Simulation summary

TiGa₂Al in I-4m2 | r²SCAN | resistivity at 300 K 11 μΩ cm
La₃Te₂S in P-3m1, 4 GPa | GGA-PBEsol | resistivity at 300 K 29 μΩ cm